First-principles data

hydroxylated (101) face of α-cristobalite SiO2 with 4.9 OH nm⁻² present as single silanols, band of the Si-O stretch of OH bonded to Si (3 modes per cell) at the reacting site after the step O-HfCl3* + N2H4 → O-HfCl2(NHNH2)* + HCl (earlier: HfCl4 binds at O-H and loses Cl as HCl), computational cell 1.6 nm² in area | rev-vdW-DF2 (remark: not checked against measurements; the product may have lower forms) | absolute IR intensity A per cell (E-field perpendicular to the surface) 84 km/mol